Computed values

* Zr2Se [P6_3/mmc]: MACE-MPA-0 (machine-learned potential) enthalpy of formation -0.8 eV atom⁻¹
* CdSnBi2 [I-42d]: MS-B86bl enthalpy of formation 0.1 eV atom⁻¹